DFT results

Formula  Case  Functional  Remark  Result
free pair of neutral gallium and hafnium atoms  lowest electronic state found, head-on collision, by centre-of-mass energy  scalar-relativistic LDA  not checked against measurements  distance of closest approach (at 300 eV) 0.874 Å; distance of closest approach (at 1000 eV) 0.656 Å; distance of closest approach (at 3000 eV) 0.4805 Å
isolated system of two neutral krypton atoms  lowest electronic state found, spin-unrestricted  scalar-relativistic r2SCAN  spin-contaminated, so the true ground state's may differ  net number of unpaired spins (0.4 Å apart) 0.00
gaseous dichlorodioxomolybdenum (MoO2Cl2)  Mo atom (bonded to 2 O and 2 Cl), isolated molecule  r2SCAN on r2SCAN+rVV10 geometries  -  Bader charge of Mo (ground state) 2.43 e; Bader charge of Mo (with the core hole, counting its charge) 2.15 e
non-crystalline Al₂O₃ with 7.2 surface OH groups per square nanometer  HfCl4 adsorbed on a full inhibitor layer of ethanol (bound by EtOH + OH* → C2H5O* + H2O; 5.4 per nm²), 1.11 nm² cell  transition-state theory on r2SCAN+rVV10  not checked against measurements; one patch of a glass that a learned potential made; the slab has a lower form; with estimated vibrations  Arrhenius activation energy of molecular desorption (250 °C) 0.89 eV; log10 of the prefactor of molecular desorption in s⁻¹ (250 °C) 17.0; log10 of the rate constant of molecular desorption in s⁻¹ (150 °C) 6.4; log10 of the rate constant of molecular desorption in s⁻¹ (250 °C) 8.5; log10 of the rate constant of molecular desorption in s⁻¹ (350 °C) 9.8
a free-standing (0001) film of 5 cation layers cut from wurtzite (P63mc) AlN  bare, faces named by its polarization as cut  r2SCAN+rVV10  not checked against measurements; the film left that phase as it relaxed, and what it became depends on the search  spacing between cation layers 1 and 2 (counted from the polarization's positive face) 2.117 Å; spacing between cation layers 2 and 3 (counted from the polarization's positive face) 2.200 Å; spacing between cation layers 3 and 4 (counted from the polarization's positive face) 2.200 Å; spacing between cation layers 4 and 5 (counted from the polarization's positive face) 2.118 Å
zinc-blende GeSi  Sr_{Si} defect  G0W0 from r2SCAN + r2SCAN relaxation energies  not converged with the cell's size; not checked against measurements  transition level above valence band (+1/0) 0.30 eV; transition level above valence band (0/-1) 0.78 eV
column-ordered wurtzite AlN with dopants occupying complete c-axis columns (Mg on 12.5% and Zr on 12.5% of all cation sites)  stress-free, Al36Mg6Zr6N48 cell  r2SCAN+rVV10  -  mean Born effective charge of N (perpendicular to c) -2.65 e; mean Born effective charge of N (along c) -2.82 e
Si(100)-(2×1) with F-saturated dimers (1 F on each dimer Si)  one impact of a neutral 25 eV Ar atom, incident along the normal, on a line that passes 1.28 Å from F 1.5 Å above the top and 1.26 Å from Si at the top, slab at 0 K, depths below the host's highest atom, negative above it  r2SCAN molecular dynamics  one trajectory, not a mean  distance from the projectile to its nearest atom (at 1.2 fs) 3.24 Å; distance from the projectile to its nearest atom (at 7.1 fs) 2.65 Å; distance from the projectile to its nearest atom (at 13.1 fs) 2.12 Å; distance from the projectile to its nearest atom (at 19.3 fs) 1.78 Å; distance from the projectile to its nearest atom (at 20.6 fs) 1.77 Å; distance from the projectile to its nearest atom (at 26.2 fs) 1.96 Å
S-for-Ni substitution at the (110) twin interface in MnP-type NiSi  one solute atom per 0.68 nm²  r2SCAN  not checked against measurements; the fracture surfaces are metastable  Rice-Wang change in the work of separation per solute atom (negative if embrittling) (solute at its most stable site on either fracture surface) -4.33 eV; change in the work of separation per area (solute at its most stable site on either fracture surface) -1.02 J/m²; free-surface segregation energy from a substitutional site in bulk NiSi (negative if bound) (solute at its most stable site on either fracture surface) -4.92 eV
cyclo-C(CC)CHCHCHCHCH adsorbed on Mo(111)  -  rev-vdW-DF2  this method missed its lab check  formation energy (against CH4(g) and H2(g)) 6.71 eV
Nb on Ti's site in amorphous Ti42C17N41  mean over sites  RPBE on r2SCAN geometries  not checked against measurements; a learned potential made the glass; sites were chosen for an easy hop of the host's atom  binding energy to a neighbouring Ti vacancy (positive if they attract) 0.06 eV; barrier to hop into a neighbouring Ti vacancy 1.73 eV; activation energy of the vacancy hop relative to Ti's own (barrier difference less binding) 0.34 eV
amorphous fluorinated silicon oxide (SiOF) with 7 at.% fluorine (simulation cell Si₃₆F₈O₆₈)  one He atom, at one cell's lowest site, centred 3.16 Å from the nearest atom of the undisturbed glass, closest contact He to O 3.16 Å  r2SCAN on r2SCAN+rVV10 geometries  not checked against measurements; the glass is a bond-switching model  solution energy (from the free gas, negative if bound) -0.01 eV